Crystal	Space group	Functional	Result
C18H14N2	P21	r2SCAN+rVV10	formation energy 0.00 eV per atom
tetragonal RbGa₂Bi₂	I4/mmm	r2SCAN+rVV10	interband ε2 (3 eV) 9.5; interband ε2 (5 eV) 9.0